First-principles data

Calculations on an O atom (neighbours Ga at 1.82 Å (which has 4 O), Zn at 1.89 Å (4 O), Zn at 1.90 Å (5 O)) in reduced-density amorphous InGaZnO4 (ρ = 5.53 g cm⁻³) (defect-free, melt-quenched sample 6) with r2SCAN (remark: not checked against measurements; a learned potential made the glass) yield an initial-state O 1s binding energy relative to the average for oxygen in the defect-free film of -0.42 eV.